DFT results

SC16 gallium(III) arsenide | DFT-r2SCAN | lattice constant a 6.963 Å | density 5.693 g/cm³ | mean distance to the nearest neighbour 2.415 Å | shortest distance from As to its first shell of neighbours 2.415 Å | longest distance from As to its first shell of neighbours 2.512 Å; vs lab value: GaAs (F-43m): density 5.32 g/cm³ (semi-insulating)